Within DFT-PBEsol, the (100) surface plane of TiNbO4 (space group I-4m2) (slab thickness = 5.9 Å) is found to have a net magnetization of 0.05 Bohr magnetons per atom.

The (001) surface of CoCu3 (space group C2/c) (3.5 Å film) was studied in DFT-PBE, where its net magnetization equals 0.47 Bohr magnetons per atom.